| Crystal | Space group | Case | Theory | Remark | Result |
|---|---|---|---|---|---|
| Mg7NiTa16O48 | Fmmm | - | hybrid DFT (HSE06) | the magnetic order is undecided | magnetic moment per atom 0.03 Bohr magnetons per atom |
| monoclinic W2NbO8 | P21/m | - | r2SCAN+rVV10 | - | formation energy -2.41 eV/atom |
| orthorhombic ZnFe3 | Cmmm | - | DFT (r2SCAN) | the magnetic order is undecided | largest atomic magnetic moment 2.82 μB; magnetization 0.00 T; absolute value of the spin polarization at EF 0.00 %; energy gain of the FM state over the most stable alternative spin configuration -2 meV per magnetic atom |
| tetragonal ordered W0.8Mo0.2 (321) surface | I4/m | - | DFT (r2SCAN) | - | surface energy 3.74 J/m² |
| kesterite SnBeCu2Se4 | - | - | hybrid DFT (HSE06) | - | cell volume per atom 21.7 Å^3/atom |
| monoclinic V4Ba3O13 | C2/c | - | DFT (r2SCAN) | - | electronic contribution to the dielectric constant from r2SCAN 3.32 |
| monoclinic BeSiAsP | Cc | - | DFT (r2SCAN) | - | bulk modulus K 92 GPa |
| orthorhombic BaSbO2Cl | Cmcm | - | r2SCAN+rVV10 | - | formation energy -2.39 eV/atom |
| tetragonal Ni2LiP2 (101) surface | I4/mmm | non-spin-polarized | DFT (r2SCAN) | - | surface energy 0.94 J/m² |
| orthorhombic lithium orthozirconate (Li4ZrO4) | Cmcm | - | DFT (r2SCAN) | - | electronic contribution to the dielectric constant from r2SCAN 3.14 |
| TaNbO4 | C2/m | - | DFT (r2SCAN) | - | cell volume per atom 13.6 Å^3/atom |
| monoclinic OsAsSe | P21/c | - | DFT (r2SCAN) | - | formation energy -0.30 eV/atom |
| La2MgVO6 | R-3 | - | DFT (r2SCAN) | - | formation energy -3.36 eV/atom |
| monoclinic Sc6As5Se | C2/m | - | r2SCAN+rVV10 | - | cell volume per atom 20.3 Å^3/atom |
| RbYTe2 | P63/mmc | - | DFT (r2SCAN) | - | bulk modulus K 30 GPa |
| Ba3AlSb3 | Cmce | - | TASK | - | calculated bandgap 1.52 eV |
| triclinic Co13Fe2 (-113) surface | P-1 | - | DFT (r2SCAN) | on (−113), nearest to Co and Fe | r2SCAN H2O* dissociation barrier 0.76 eV; ΔE‡_diss from H2O(g) (r²SCAN) 0.18 eV; energy of the H2O dissociation transition state with the r2SCAN functional 0.177 eV |
| orthorhombic diniobium carbide (Nb2C) | Pnma | face: (2 1 1), rich: C | DFT (r2SCAN) | - | E_surf of the energetically preferred (211) termination in the C-rich limit 2.79 J/m²; (211) work function (most stable termination, C-rich limit) 4.24 eV |
| hafnium indium carbide MAX phase | - | - | r2SCAN+rVV10 | - | magnetic moment per atom 0.00 Bohr magnetons per atom |
| orthorhombic CoMnP | Pnma | - | DFT (r2SCAN) | - | largest atomic magnetic moment 3.15 μB; absolute value of the spin polarization at EF 48 %; energy gain of the FM state over the most stable alternative spin configuration 49 meV per magnetic atom |
| Ag18CuN6Se5O18 | P3 | - | hybrid DFT (HSE06) | - | calculated bandgap 0.17 eV |
| triclinic BiLaSrBaO6 (110) surface | P-1 | - | DFT (r2SCAN) | - | surface energy 0.93 J/m² |
| triclinic TeSe | P1 | - | r2SCAN+rVV10 | - | formation energy -0.01 eV/atom |
| hexagonal V2Ti2AlN3 | P63/mmc | - | a calculation of the electrons' pair interaction (RPA screening on LDA's bands, with Morel-Anderson retardation) | - | μ* (ħω_ph = 25 meV) 0.13 |
| TiVC | I-42d | interstitial He | DFT (r2SCAN) | - | binding energy Eb of one inserted He atom -2.80 eV; ΔV on adding one He atom 4.0 Å^3; M_tot(host cell + one He atom) − M_tot(host cell) 0.55 μB |
| pseudobrookite-type cobalt dititanate (023) surface | - | - | r2SCAN+U | - | surface energy 0.86 J/m² |
| BeCdGe2P4 | I-4 | - | HSE06 with spin-orbit coupling where it matters, at 300 K | - | HSE06 hole DOS mass 0.49 m0 |
| Cs2AsTe3 | P21/c | - | hybrid DFT (HSE06) | - | calculated bandgap 1.42 eV |
| triclinic Bi4CaO8 | P-1 | - | DFT (r2SCAN) | - | magnetic moment per atom 0.00 Bohr magnetons per atom |
| tetragonal BeAg2GeSe4 (110) surface | I-42m | - | r2SCAN+rVV10 | perhaps lowered by a distortion | surface energy 0.53 J/m² |
| orthorhombic SnBiO2Cl | Cmcm | - | r2SCAN+rVV10 | - | density 7.28 g/cm^3; cohesive energy 4.05 eV/atom |
| orthorhombic calcium orthogermanate (Ca2GeO4) | Pnma | - | derived from HSE06, and from the study of self-trapping (r2SCAN, with the carrier's self-interaction removed), with any spin-orbit correction | - | calculated conduction band minimum relative to the small hole polaron level, with any spin-orbit correction to Eg 3.42 eV |